First-principles data

formula; symmetry; case; theory; remark; result
Y2CI2; R-3m; interstitial H; a hydrogen-like model (on r2SCAN+rVV10's band mass); a hydrogen-like estimate; "donor ionization energy ΔE_D from the conduction band edge 0.02 eV; deepest defect energy level (above the VBM or below the CBM, whichever is closer) 0.02 eV"
tetragonal ordered Hg0.5Zn0.5BeTe2; I-4, No. 82; interstitial H atom; r2SCAN+rVV10, against HSE06's band edges; -; "donor ionization energy ΔE_D from the conduction band edge 1.20 eV; E_A − E_V 0.93 eV; deepest defect energy level (above the VBM or below the CBM, whichever is closer) 0.93 eV; E_f(H_i⁺, E_F = E_VBM) 1.20 eV"
orthorhombic Ba2LaZr3AsO8; Pmma, No. 51; interstitial H atom; r2SCAN, against HSE06's band edges; -; "donor ionization energy ΔE_D from the conduction band edge 0.35 eV; E_A − E_V 1.34 eV; deepest defect energy level (above the VBM or below the CBM, whichever is closer) 0.35 eV; E_f(H_i⁺, E_F = E_VBM) 0.20 eV"
cubic ordered Sc0.25Al0.75N; Pm-3m, No. 221; substitutional F impurity at the N site; r2SCAN, against HSE06's band edges; -; "donor ionization energy ΔE_D from the conduction band edge 0.42 eV; depth of the deepest F level 0.42 eV"
wurtzite BAs; P63mc, No. 186; interstitial H atom; r2SCAN, against HSE06's band edges; -; "donor ionization energy ΔE_D from the conduction band edge 1.46 eV; E_A − E_V 0.53 eV; deepest defect energy level (above the VBM or below the CBM, whichever is closer) 0.53 eV; E_f(H_i⁺, E_F = E_VBM) 2.69 eV"
Rb2CuI3; Pnma; interstitial H; r2SCAN, against HSE06's band edges; -; "donor ionization energy ΔE_D from the conduction band edge 2.69 eV; E_A − E_V 1.94 eV; deepest defect energy level (above the VBM or below the CBM, whichever is closer) 1.64 eV"
orthorhombic Li2HgGeO4; Pmn21, No. 31; interstitial H atom; a hydrogen-like model (on r2SCAN's band mass); a hydrogen-like estimate; "donor ionization energy ΔE_D from the conduction band edge 0.05 eV; deepest defect energy level (above the VBM or below the CBM, whichever is closer) 0.05 eV"
tetragonal LiAl2AsS2; I-4m2, No. 119; substitutional P impurity at the S site; r2SCAN+rVV10, against HSE06's band edges; -; "donor ionization energy ΔE_D from the conduction band edge 2.45 eV; E_A − E_V 1.33 eV; deepest defect energy level (above the VBM or below the CBM, whichever is closer) 1.33 eV; acceptor-related emission peak energy 1.01 eV; classical capture barrier 0.56 eV"